Simulation summary

[DFT (PBEsol)] tetragonal AlMoRh₂ (space group P4/mmm): lowest optical phonon at the zone centre (negative if imaginary) = 144.6 cm⁻¹
[SG4] trigonal HfP₂Sb₂Zr₃ (space group P3m1), (112̄0) face, d_slab = 9.5 Å (remark: doubtful: it includes the strain energy of another functional's geometry): surface energy = 1.83 J/m2
[WC] trigonal H₆IrLiRb₂ (space group P3̄m1), (112̄0) face, d_slab = 11.8 Å: electron affinity = 1.65 eV
[BEEF-vdW] tetragonal CoNi₆Ti (space group P4/mmm): net moment = 0.44 μB/atom
[DFT (r2SCAN)] monoclinic Pb₆Se₅Te (space group C2/m), neutral Pb vacancy (site 1 of 2), 36-atom host supercell: mean outward shift of the defect site's first shell of neighbours = 0.065 Å, largest shift of a host atom = 0.220 Å
[DFT (PBEsol)] rhombohedral Al₂S₅SeZn₃ (space group R3), neutral Al on the Zn site, 33-atom simulation cell, with respect to the elemental phases: defect formation energy = 1.18 eV
[hybrid DFT (HSE06)] monoclinic O₈TiVW₂ (space group P2/m), neutral O vacancy (next to 2 V and 1 W), 24-atom simulation cell, with respect to the elemental phases (remark: not the ground state; doubtful: it includes the strain energy of another functional's geometry): defect formation energy = 5.53 eV
[B3PW91] trigonal Al₄GaInP₆ (space group P3m1), substitutional Zn impurity at the In site, 1 of 4 replaced (remark: doubtful: the k-mesh, or the interpolation on it, may be too coarse): computed widest gap near the Fermi level = 1.624 eV
[PET-OMat-S (machine-learned potential)] hexagonal CSnY₂ (space group P6₃/mmc): shear modulus (Hill average) = 47.09 GPa, Young's modulus (Hill average) = 116.3 GPa, elastic constant C11 = 142.8 GPa, elastic constant C12 = 39.49 GPa, elastic constant C13 = 36.74 GPa, elastic constant C33 = 145.3 GPa
[DFT (PBEsol)] hexagonal InLaNi (space group P6̄2m), (101̄0) face, d_slab = 12.8 Å: work function = 2.84 eV
[MACE-MPA-0 (machine-learned potential)] tetragonal BaGe₂IrRu (space group I4̄m2), neutral Ru vacancy, 25-atom simulation cell, with respect to the elemental phases: defect formation energy = 0.90 eV
[r2SCAN+rVV10] orthorhombic CN (space group Pnnm): computed widest gap near the Fermi level = 4.146 eV, computed gap between filled and empty levels = 4.146 eV